{"formula": "diamond cubic Si", "sg": "Fd-3m", "case": "In on Si's site next to interstitial Ni, charge 0, spin 1/2, about Cs symmetry, nucleus: Si with 4 Si at 2.34 to 2.36 Å, 4.51 Å from the atom with the most spin, mean of 2 alike", "xc": "PBEsol on HSE06 geometries", "remark": "rough, as it's sensitive to the k-mesh; the isotropic part lacks core polarization", "isotropic ²⁹Si hyperfine coupling a [MHz]": -2.44, "axial ²⁹Si hyperfine coupling b (A∥ = a + 2b) [MHz]": -2.33}